tetragonal SrCuO₂ by mBEEF → density of states N(E) averaged over approximately EF ± 0.2 eV 0.178 states/eV per atom, average band velocity magnitude at EF 6.822 10⁵ m/s
HfZr₂B₆ in P6/mmm by hybrid DFT (HSE06) → K0 255 GPa